Computed values

Within PBEsol with a finer k-mesh on r2SCAN+rVV10 geometries, a short-circuited Pt(111)/wurtzite AlN(0001)/Pt(111) capacitor (8 cation planes thick, fcc Pt strained to fit the film, single domain, with 1/3 F added for each outermost cation at its top interface, polarized toward the top interface) (remark: the same calculation in HSE06 missed its lab check; an electrode reconstructed) is found to have an electron barrier (interface that the polarization points away from) of 2.94 eV, an electron barrier (interface that the polarization points toward) of 2.42 eV, a hole barrier (interface that the polarization points away from) of 1.26 eV and a hole barrier (interface that the polarization points toward) of 1.78 eV. Within harmonic transition-state theory on rev-vdW-DF2, the reaction SiH<sub>3</sub>N(CH<sub>3</sub>)<sub>2</sub>* → N(CH<sub>3</sub>)<sub>2</sub>* + SiH<sub>3</sub>* on Si-terminated NbSi<sub>2</sub>(10-12) whose surface already holds 7.8 CH<sub>3</sub> per nm² (1.53 nm² cell) (remark: this method missed its lab check on clean surfaces' barriers; the surface itself rearranges; the saddle has no imaginary mode on a rigid slab; the layer rearranges into a higher form than its reference, and a lower one may exist; may include a further rebuilding of the surface; may be too fast, as any rise to the separated fragments isn't counted) is found to have a log10 of the forward rate constant in s⁻¹ (200 °C) of -5.6, a log10 of the forward rate constant in s⁻¹ (300 °C) of -3.0 and a log10 of the forward rate constant in s⁻¹ (400 °C) of -1.2. Within r2SCAN, a boron atom occupying a gallium lattice site in α-gallium oxide (charge +4, B relaxed off the site) (remark: rough, as an atom is too loosely held to be harmonic) is found to have an on-site force constant of B (softest direction) of 17.0 eV/Å², an on-site force constant of B (intermediate direction) of 32.1 eV/Å² and an on-site force constant of B (stiffest direction) of 42.3 eV/Å². The reaction N(surface) + 3 HF(g) → 3 F(surface) + NH3(g) on initially bare ZrN(100) after substitution of 2.4 N per nm², each by 3 F (0.84 nm² cell) was studied in r2SCAN+rVV10 (remark: not checked against measurements), where its mean reaction energy (from zero up to this coverage) equals -4.72 eV and its mean reaction energy (from 1.2 per nm² up to this coverage) equals -4.77 eV. The reaction Si-N-H* + Si2Cl6 → Si-N-Si(SiCl3)Cl2* + HCl (next cycle's ligand exchange; following N-H* + SiCl4 → N-SiCl3* + HCl and then N-SiCl3* + NH3 → N-SiCl2(NH2)* + HCl and then N-SiCl2(NH2)* + NH3 → N-SiCl(NH2)2* + HCl and then N-SiCl(NH2)2* + NH3 → N-Si(NH2)3* + HCl; the grafted Si is bonded to one NH of the surface; SiCl3 = trichlorosilyl) on β-Si3N4(0001) with 6.0 NH2 and 6.0 NH per nm² (1.50 nm² cell) was studied in HSE06-D3(BJ)//r2SCAN+rVV10 with a ωB97M-V cluster correction (remark: not checked against measurements), where its adsorption energy before reaction (negative if bound) equals -1.13 eV, its reaction energy (from the separated reactants to the separated products) equals -0.49 eV, its reaction energy (from the separated reactants to the adsorbed products, before desorption) equals -0.82 eV and its desorption energy of the gaseous product equals 0.33 eV. Ge_i in amorphous TiO<sub>2</sub> (mean over cells' lowest sites) was studied in r2SCAN+rVV10 on r2SCAN geometries (remark: not checked against measurements; a learned potential made the glass; a charge between them is left out, as it didn't stay on the guest), where its transition level above valence band (+4/+2) equals 2.37 eV. Within transition-state theory on rev-vdW-DF2//r2SCAN+rVV10, the reaction Si-O-H* + InMe3 → Si-O-InMe2* + CH4 (next cycle's ligand exchange; following O-H* + SiCl4 → O-SiCl3* + HCl and then O-SiCl3* + H2O → O-SiCl2(OH)* + HCl and then O-SiCl2(OH)* + H2O → O-SiCl(OH)2* + HCl and then O-SiCl(OH)2* + H2O → O-Si(OH)3* + HCl; the grafted Si is bonded to one O of the surface) on α-cristobalite SiO2(101) with 4.9 single silanols per nm² (1.63 nm² cell) (remark: r2SCAN+rVV10 missed its lab check on barriers) is found to have a log10 of the rate constant of crossing the barrier in s⁻¹ (from the adsorbed state, 300 °C) of 8.4 and a log10 of the rate constant of crossing the barrier in s⁻¹ (from the adsorbed state, 400 °C) of 9.1. Within r2SCAN ΔSCF, an O atom (of a hydroxyl; neighbours Zn at 1.96 Å (which has 4 O), Zn at 2.13 Å (5 O); H at 0.970 Å; 0.97 Å from the defect) at interstitial H (charge -1; as a hydroxyl; nearest metals Zn at 2.3 Å, Zn at 2.4 Å, Ga at 2.5 Å, Ga at 2.6 Å and Zn at 2.7 Å) in amorphous indium gallium zinc oxide with an atomic ratio of In:Ga:Zn = 2:3:1 (remark: a learned potential made the glass; metals trap two of the electrons, and in HSE06 such forms are almost never as stable as charge +1; without the cell's charged background, about 0.2 eV higher per unit of positive charge) is found to have a core-level O 1s binding-energy shift (relative to its element's mean in the defect-free film) of 0.32 eV. Within r2SCAN+rVV10, antipolar orthorhombic Pbca HfO<sub>2</sub> with cation fractions of 6.25% strontium and 12.5% niobium (stress-free, one quasi-random Hf26Nb4Sr2O64 cell) is found to have a mean Bader charge of Nb of 2.87 e, a mean Bader charge of Hf of 2.73 e, a mean Bader charge of Sr of 1.58 e and a mean Bader charge of O of -1.34 e. SiH(SiH<sub>3</sub>)F-SiH<sub>3</sub> + CH3CO3H + HF in water, oxidation at the Si-Si bond (cluster model of silicon) (3 further explicit waters, etchant at 1 mol/L, its parts already together, multistep oxidation) was studied in ωB97M-V/C-PCM//B3LYP-D4 (remark: this method missed its lab check; the change with temperature is unreliable), where its log10 of the Eyring rate per bond in s⁻¹ (80 °C, 1 mol/L of preassociated etchant) equals -2.3. Within ωB97M-V/SMD//B3LYP-D4, cleavage of the Si-O bond of Si(OH)<sub>2</sub>-O by HF with HCl in aqueous solution, ring Si(OH)<sub>2</sub>O(SiH<sub>2</sub>O)<sub>2</sub> (cluster model of strained SiO<sub>2</sub>) (3 further explicit waters, etchant at 1 mol/L, its parts already together, associative path) (remark: this method missed its lab check; the vibrations don't confirm a saddle) is found to have an electronic energy of the second transition state relative to the separated reactants (H transfer) of -28.2 kJ/mol. The band of the antisymmetric C-H stretch of CH3 bonded to three Ru (2 modes per cell) at the reacting site after the step SiMe3* → SiMe2* + Me* (earlier: SiMe3(NMe2) dissociates at its bond to NMe2) on Ru(0001) (clean) (1.0 nm² cell) was studied in r2SCAN+rVV10 (remark: not checked against measurements; the product may have lower forms), where its infrared intensity (per cell, field normal to the surface) equals 0.1 km/mol. Within r2SCAN+rVV10, W_2/Si(100)-p(2×2), clean, asymmetric dimers (lowest form found, unreacted with the surface) (remark: this method missed its lab check; may include a change of the surface itself; the intact adatom is only metastable; rests on an intact structure that is metastable against reacting with the surface) is found to have a binding energy per atom against isolated adatoms (positive if bound) of 0.33 eV and an energy to detach one atom as an isolated adatom of 0.65 eV. Rh on Ga's site in zinc-blende GaP in F-43m (net spin 0 μB at charge +2 and 1 μB at charge +1) was studied in HSE06, where its mass-weighted displacement ΔQ between the charge states (+2/+1) equals 2.16 amu^½ Å and its largest displacement of an atom between the charge states (+2/+1) equals 0.14 Å. The etch step (*C)SiH3 + *Si-H → *C-*Si + SiH4(g), where the two that stay were already bonded before the step (SiH4 leaving, with a neighbour's H; once the site has reacted with 2 H2) on 4H-SiC(0001) surface with each topmost Si atom terminated by one H atom (0.98 nm² cell) was studied in r2SCAN+rVV10 (remark: may include the relief of strain in an etched pit; on the hexagonally stacked one of this polytype's two terraces), where its highest occupied level of the slab (after the step, with any gaseous product gone, relative to vacuum) equals -5.55 eV, its lowest unoccupied level of the slab (after the step, with any gaseous product gone, relative to vacuum) equals -3.48 eV and its change in the cell's outward dipole (after the step, with any gaseous product gone, from the surface before the step) equals 0.02 e Å. the reaction Rh(hfac)(CO)2(g) + 10/3 O3(g) + 5/2 H2(g) → Rh(s) + 7 CO2(g) + 6 HF(g) (hfac: hexafluoroacetylacetonate) was studied in RPBE//rev-vdW-DF2 (remark: this method missed its lab check, putting depositions too far uphill), where its electronic reaction energy equals -29.95 eV, its reaction free energy with each gas at 1 bar (200 °C) equals -33.85 eV, its reaction free energy with each gas at 1 bar (300 °C) equals -34.74 eV and its reaction free energy with each gas at 1 bar (400 °C) equals -35.61 eV. Ar migration by the interstitial mechanism in IrO2 in P42/mnm (in the fastest direction, along [001], under 1 bar of Ar, as if the solution stayed dilute and no compound formed) was studied in r2SCAN+rVV10 + harmonic transition-state theory on rescaled r2SCAN geometries and vibrations (remark: not checked against measurements; the small cell strains the saddle, raising its energy), where its log10 of the permeability in atoms/(m s) (100 °C) equals -109.1, its log10 of the permeability in atoms/(m s) (400 °C) equals -53.9 and its log10 of the permeability in atoms/(m s) (800 °C) equals -28.2. A tungsten atom occupying an indium lattice site in indium arsenide (InAs) (charge +1, 2 unpaired electrons, no free-carrier scattering) was studied in HSE06 (partly with r2SCAN force constants) + T-matrix and Boltzmann transport (remark: the same calculation in r2SCAN missed its lab check on dopants that give free carriers; the defect's scattering is probably a little low; leaves out scattering by the defect's spin or reorientation), where its threshold defect concentration (lowering the lattice thermal conductivity at 300 K by 10%) equals 2.6e+19 cm⁻³ and its threshold defect concentration (lowering the lattice thermal conductivity at 300 K by 50%) equals 3.8e+20 cm⁻³. sphalerite-type ZnS with Ca occupying 4.17% of the cation sublattice (stress-free, one quasi-random Zn46Ca2S48 cell) was studied in r2SCAN+rVV10 (remark: not checked against measurements), where its lattice constant a equals 5.404 Å. Within rev-vdW-DF2, an ordered monolayer of the amine C10H6F17N (R-NH2 → RNH2*, R = 1H,1H,2H,2H-perfluorodecyl) on pristine m-ZrO<sub>2</sub>(001) (2.48 molecules per nm², 2 per cell) (remark: not checked against measurements; the surface may rebuild to a lower form; includes a rearrangement of the surface) is found to have a reaction energy per molecule (from the uncoated surface and the gas, negative if favourable) of -2.10 eV and a reaction energy per area (from the uncoated surface and the gas, negative if favourable) of -5.2 eV/nm². Within RPBE//rev-vdW-DF2, CH<sub>3</sub>O adsorbed on the Ir(111) surface with 1.9 preadsorbed EtCp ligands per nm² (1.61 nm² cell) (remark: the same calculation in rev-vdW-DF2 missed its lab check on clean surfaces) is found to have a formation energy (against CH4(g), H2O(g) and H2(g)) of 2.23 eV. Within r2SCAN+rVV10 on rev-vdW-DF2 geometries, an ordered monolayer of the thiol C6H5F9S (R-SH → RS* + ½ H2, R = 1H,1H,2H,2H-perfluorohexyl) on unmodified gold (111) (2.29 molecules per nm², 1 per cell) (remark: not checked against measurements; without the herringbone reconstruction) is found to have a work function of the uncoated surface of 5.29 eV. An O atom (bonded to 4 Zn; 3.06 Å from the defect) at an O vacancy holding two H (charge 0; as two H on metals; the missing O was bonded to 1 In and 3 Zn; nearest metals Zn at 1.9 Å, Zn at 2.0 Å, In at 2.1 Å, Zn at 2.7 Å and Zn at 2.9 Å) in amorphous indium-zinc oxide (1:2 In:Zn) was studied in LAK on r2SCAN geometries (remark: such values missed their lab check; a learned potential made the glass), where its quadrupole coupling C_Q of ¹⁷O equals -2.58 MHz. the aqueous redox couple [AsO<sub>3</sub>(C<sub>6</sub>H<sub>5</sub>O<sub>2</sub>)]²⁻/[AsO(C<sub>6</sub>H<sub>4</sub>O<sub>2</sub>)(OH)]²⁻, written as [AsO<sub>3</sub>(C<sub>6</sub>H<sub>5</sub>O<sub>2</sub>)]²⁻ + 2 H⁺ + 2 e⁻ ⇌ [AsO(C<sub>6</sub>H<sub>4</sub>O<sub>2</sub>)(OH)]²⁻ + H<sub>2</sub>O (ligand, in any protonation state: catecholate) was studied in r2SCAN-D4/SMD//B3LYP-D4 with 12 explicit outer waters (remark: the method's mean absolute error on like measurements is 0.30 V), where its standard reduction potential vs SHE equals 0.31 V. HCHO adsorbed on N-terminated ε-TaN(10-11) was studied in detailed balance with unit sticking on optB88-vdW//rev-vdW-DF2 (remark: the same calculation in rev-vdW-DF2 missed its lab check on binding energies), where its log10 of the desorption rate constant in s⁻¹ (200 °C) equals -15.9, its log10 of the desorption rate constant in s⁻¹ (300 °C) equals -10.1 and its log10 of the desorption rate constant in s⁻¹ (400 °C) equals -6.1. A C atom (bonded to 3 H and N; 4.9 Å above the adsorbate-free surface's top heavy atom; one of 2 alike) of intact adsorbed Hf(NEtMe)4 on (111)-oriented bixbyite In<sub>2</sub>O<sub>3</sub> with a bare surface (coverage 0.56 per nm²) was studied in r2SCAN ΔSCF on r2SCAN+rVV10 geometries (remark: not checked against measurements), where its core-level C 1s binding-energy shift (relative to C bonded to 3 H and N in gaseous Hf(NEtMe)4, a mean over 4 such atoms) equals -0.17 eV, its initial-state part of the C 1s shift (relative to C bonded to 3 H and N in gaseous Hf(NEtMe)4, a mean over 4 such atoms) equals 0.59 eV and its final-state (screening) part of the C 1s shift (relative to C bonded to 3 H and N in gaseous Hf(NEtMe)4, a mean over 4 such atoms) equals -0.76 eV. the gas-phase abstraction Ru(PhEt)(chd) + F → Ru(cyclo[CH2CHCHCHCHCH])(PhEt) + HF (PhEt: ethylbenzene, chd: 1,3-cyclohexadiene) was studied in r2SCAN-D4//ωB97X-D3(BJ) (remark: the same calculation in ωB97M-V missed its lab check on transition metals' reaction enthalpies), where its reaction enthalpy at 298 K equals -210.9 kJ/mol. Within r2SCAN, an O atom (bonded to 2 In and 1 Ga; 2.99 Å from the defect) at interstitial H (charge -1; as a hydroxyl; nearest metals Ga at 2.3 Å, In at 2.5 Å, Ga at 2.5 Å, In at 2.6 Å and In at 2.9 Å) in amorphous indium gallium zinc oxide with an atomic ratio of In:Ga:Zn = 3:2:1 (remark: such values missed their lab check; a learned potential made the glass; metals trap two of the electrons, and in HSE06 such forms are almost never as stable as charge +1; includes a lasting rearrangement of the glass) is found to have a quadrupole coupling C_Q of ¹⁷O of 2.60 MHz and a field-gradient asymmetry η of 0.22. thermal ALD of CuAl on Al/Cu-terminated η2-CuAl(001) (axes b < c < a) from [CuCl]3, then AlCl3, then H2 (doses: 10 Pa for 2 s then 100 Pa for 10 s then 100 Pa for 10 s, with 5 s purges) was studied in a mean-field microkinetic model on r2SCAN+rVV10//rev-vdW-DF2 (worse than guessing on published processes) (remark: this model missed its lab check; growth may be false or begin too cold, as the functionals may put it too far downhill; growth from the precursor alone may be false; saturation is unsure, as dense layers rebuild the surface; self-limited growth, off the film's composition), where its net Al growth per cycle (300 °C) equals 0.00 atoms/nm², its net Cu growth per cycle (300 °C) equals 2.5 atoms/nm², its net Al growth per cycle (400 °C) equals 0.00 atoms/nm² and its net Cu growth per cycle (400 °C) equals 4.1 atoms/nm². aqueous-phase rupture of the Ti–N linkage in TiF<sub>3</sub>-NHTi(OH)<sub>3</sub>, a molecular model of surface-oxidised titanium nitride, by H<sub>2</sub>O<sub>2</sub> whose O–O bond stays unbroken (3 further explicit waters, etchant at 1 mol/L, a path on which the metal first binds the new group) was studied in ωB97M-V/C-PCM//B3LYP-D4 (remark: this method missed its lab check; the metal has fewer neighbors than in many solids, so may react far more easily than its film; the metal may hold too few waters; ωB97M-V's barriers on metals are below measured ones; forms with a further bridge, which can be much lower, were left out), where its Gibbs energy barrier at 25 °C (largest rise from the reactants or any minimum reached first) equals 31.2 kJ/mol and its log10 of the Eyring rate per bond in s⁻¹ (25 °C, 1 mol/L of etchant) equals 7.3. The reaction C=C + HCl → C(Cl)-CH of one molecule with one C=C bond in amorphous hydrogenated carbon (a-C:H) containing 36 at.% hydrogen (C<sub>96</sub>H<sub>54</sub> model) (at one 1.32 Å bond picked as typical, with the attacked C bonded to 3 C, and the double bond's other C to 3 C at angles of 116° and 126° to the bond, in the product) was studied in r2SCAN+rVV10 (remark: the glass is a bond-switching model), where its Bader charge of the attacked C equals 0.08 e, its Bader charge of the double bond's other C equals 0.00 e, its Bader charge of the molecule's Cl equals -0.29 e and its Bader charge of the transferred H equals 0.06 e. A surface Ge atom (bonded to Si and 2 Ge, and to Ru of the adsorbate; 0.4 Å below the adsorbate-free surface's top heavy atom) beside intact adsorbed RuCp2 on bare Si0.5Ge0.5(100), with buckled dimers (p(2×2)) (coverage 0.82 per nm²) was studied in PBEsol ΔSCF on r2SCAN+rVV10 geometries (remark: its lab check passed, but had no case like this; one random arrangement of the alloy; partly dissociated, with a bond stretched by over 18%; a 3p hole stands in for the 3d one), where its core-level Ge 3d5/2 binding energy (from the vacuum level of the adsorbate-free surface, calibrated to one measured line) equals 33.82 eV and its core-level Ge 3d5/2 binding-energy shift (relative to the substrate's own line) equals -0.11 eV.